DFT results

formula, symmetry, functional, remark, result
La4Ge3, No. 220, HSE06 with spin–orbit coupling, -, 300 K thermoelectric power (TEP) without doping -25 μV/K; 600 K thermoelectric power (TEP) without doping 18 μV/K; 900 K thermoelectric power (TEP) without doping 36 μV/K
InAl2P3, No. 9, r²SCAN, signs depend on the cell's orientation, electronic part of the linear electro-optic coefficient r33 -2.05 pm/V; electronic part of the linear electro-optic coefficient r21 -1.43 pm/V; electronic part of the linear electro-optic coefficient r62 -1.44 pm/V; electronic part of the linear electro-optic coefficient r11 1.42 pm/V; electronic part of the linear electro-optic coefficient r51 0.99 pm/V; electronic part of the linear electro-optic coefficient r42 1.01 pm/V